DFT results

1. rhombohedral Pt₃Ca₂O₈ (R3̄m, #166): r²SCAN shear modulus G 46.8 GPa, modulus of elasticity in tension 126 GPa, Poisson ratio (ν) 0.34, density ρ 7.67 g cm⁻³, incompressibility K 130 GPa, universal anisotropy factor AU 0.84
2. tetragonal AlGa₆Mg (P4/mmm, #123): r²SCAN reflectivity at 450 nm 77 %, reflectivity at 550 nm 76 %, reflectivity at 633 nm 75 %, reflectivity at 650 nm 73 %
3. orthorhombic Y₂CaS₄ (Pnma, #62): r²SCAN ⟨q_Bader⟩(Ca) 1.57 e, ⟨q_Bader⟩(Y) 2.04 e, ⟨q_Bader⟩(S) -1.41 e
4. Ag2BiSbS4 (Imma): r²SCAN me* 0.29 m₀